Calculated properties

According to HSE06, Cd2Cs2OSe2 (C2/m) has an a-axis lattice constant of 13.43 Å, a lattice constant b of 4.390 Å, a length of lattice vector c of 8.348 Å, a crystal density of 5.247 g/cm³, a mean nearest-neighbour distance of 2.575 Å and a lattice angle β of the conventional cell of 121.3 degrees.
According to HSE06, a neutral Te vacancy (site 1 of 6) in Cd4HgZnTe6 (Cm) (36-atom cell) has a theoretical largest gap near E_F of 1.482 eV and a theoretical electronic gap between occupied and empty levels of 1.482 eV.
At the optB86b-vdW level, Pd2LaSrAs2 (Imm2) (remark: doubtful: it includes the strain energy of another functional's geometry) shows a ΔH_f of -1.13 eV atom⁻¹.
At the HSE06 level, the (101) surface of La3Ti2N6 (I4/mmm) (3.9 Å film) shows a theoretical bandgap of 0.00 eV.
At the r²SCAN level, Si2GeSn (Fmm2) (remark: doubtful: the gap is so narrow that the bands may be crossed or inverted) shows a theoretical bandgap of 0.04 eV.
According to vdW-DF2, Si substituting for Ga in In5GaP2As4 (P3m1) (1 in 4) (remark: doubtful: the moment doesn't fit the electron count, so bands are partly filled on this k-mesh) has a total magnetic moment per cell of 0.556 μB and a largest on-site spin moment of 0.130 μB.
According to rMS-RPBEl, a sheet of SnAs (R3m) (2 layers) has a conduction band minimum below the vacuum level of 4.16 eV.
According to HSEsol, an oxygen dopant on a nitrogen site in Ga3InN2As2 (Cmm2) (substitution level 1/8) has a density of states within about 0.4 eV of the Fermi energy of 0.074 states/eV per atom.